DFT results

With rev-vdW-DF2, we obtain for Co(CH2CHCH2)(CO)2(a) → Co(CO)2(a) + CH2CHCH2(a), CoSi(100), Co/Si termination (remark: this method missed its lab check) an activation barrier relative to the adsorbed reactant of 0.74 eV. With RPBE//rev-vdW-DF2, we obtain for the splitting of an adsorbed NHNH molecule into 2 NH adspecies on Rh(111) an activation barrier relative to the adsorbed reactant of 0.89 eV and a transition-state energy relative to the gas-phase reactant of -0.19 eV. With r²SCAN+rVV10//rev-vdW-DF2, we obtain for the dissociation step Al(CH3CH(CH2)CH3)2Cl(ad) → Al(CH3CH(CH2)CH3)2(ad) + Cl(ad) on the Al/Rh-terminated RhAl(110) slab (remark: the same calculation in rev-vdW-DF2 missed its lab check; an adsorbate has partly split) an activation barrier relative to the adsorbed reactant of 0.27 eV. Calculations on the reaction Ir(C2H4)2(acac)* → Ir(C2H4)(acac)* + C2H4* on Ir(211) (acac: acetylacetonate) with rev-vdW-DF2 (remark: this method missed its lab check; it probably has a faster way to split; DFT didn't follow the whole path) yield an activation barrier relative to the adsorbed reactant of 0.22 eV and a transition-state energy relative to the gas-phase reactant of -2.98 eV. Calculations on SiI3CH3_ads → SiI2CH3_ads + I_ads on silicon-terminated TiSi2(111) with the C54 structure with r²SCAN+rVV10//rev-vdW-DF2 (remark: the same calculation in rev-vdW-DF2 missed its lab check) yield an activation barrier relative to the adsorbed reactant of 0.35 eV and a transition-state energy relative to the gas-phase reactant of -0.31 eV. Calculations on the surface reaction CH3C(CH3)N_ads → CH3C(CH2)N_ads + H_ads on single-crystal Ni(111) with r²SCAN+rVV10//rev-vdW-DF2 (remark: the same calculation in rev-vdW-DF2 missed its lab check) yield an activation barrier relative to the adsorbed reactant of 0.87 eV. Calculations on the surface reaction cyclo[CH2CH2CH2CH2CH2CH2CHCH](ads) → cyclo[CH2CH2CH2CHCH2CH2CHCH](ads) + H(ads) on PtSi(011) (Si termination, b < a < c setting) with r²SCAN+rVV10//rev-vdW-DF2 (remark: the same calculation in rev-vdW-DF2 missed its lab check) yield an activation barrier relative to the adsorbed reactant of 2.26 eV and a transition-state energy relative to the gas-phase reactant of 0.03 eV. With rev-vdW-DF2, we obtain for the surface reaction C2H2_ads → CHC_ads + H_ads on CoAl(110), Al/Co termination (remark: this method missed its lab check) an activation barrier relative to the adsorbed reactant of 1.17 eV and a transition-state energy relative to the gas-phase reactant of -1.89 eV. With rev-vdW-DF2, we obtain for the reaction Mo(N(CH3)2)* → Mo* + N(CH3)2* on Mo/N-terminated β-Mo2N(001) (remark: this method missed its lab check) an activation barrier relative to the adsorbed reactant of 0.80 eV. Calculations on the elementary step CH3N(CH2)CH2CH(CH3)O* → CH3CH(O)CH2N(CH2)CH2* + H* on the Ni-terminated (100) surface of δ-Ni2Si (axes b < a < c) with RPBE//rev-vdW-DF2 yield an activation barrier relative to the adsorbed reactant of 0.72 eV. Calculations on the surface reaction CH2CHCHCH2_ads → CH2CHCCH2_ads + H_ads on single-crystal Ru(10-15) with r²SCAN+rVV10//rev-vdW-DF2 (remark: the same calculation in rev-vdW-DF2 missed its lab check) yield an activation barrier relative to the adsorbed reactant of 0.90 eV and a transition-state energy relative to the gas-phase reactant of -2.67 eV. Calculations on the reaction Al(CH3)ClF* → Al(CH3)F* + Cl* on Al-terminated Al3Ti(110) with RPBE//rev-vdW-DF2 yield an activation barrier relative to the adsorbed reactant of 0.22 eV and a transition-state energy relative to the gas-phase reactant of -0.84 eV. With r²SCAN+rVV10//rev-vdW-DF2, we obtain for the reaction Pt(CH2CHCH2)* → Pt(CH2CHCH)* + H* on Pt(111) (remark: the same calculation in rev-vdW-DF2 missed its lab check; the barrier may be too low, as DFT didn't follow the whole path) an activation barrier relative to the adsorbed reactant of 0.65 eV. Calculations on the surface reaction CCCCHO_ads → CCCCO_ads + H_ads on single-crystal Mo(110) with optB88-vdW//rev-vdW-DF2 (remark: the same calculation in rev-vdW-DF2 missed its lab check) yield an activation barrier relative to the adsorbed reactant of 1.30 eV. With RPBE//rev-vdW-DF2, we obtain for the reaction Al(iPr-amd)Cl2* → AlCl2* + iPr-amd* on Al-terminated θ-CuAl2(001) (iPr-amd: N,N'-diisopropylacetamidinate) (remark: the reactant is unbound in this method, so this means little) an activation barrier relative to the adsorbed reactant of 0.45 eV. Calculations on the dissociation of adsorbed Ta(CH3O)3(NH) to adsorbed Ta(CH3O)3 and NH on N-terminated ε-TaN(10-11) with optB88-vdW//rev-vdW-DF2 (remark: the same calculation in rev-vdW-DF2 missed its lab check; the saddle has no imaginary mode on a rigid slab) yield an activation barrier relative to the adsorbed reactant of 0.52 eV.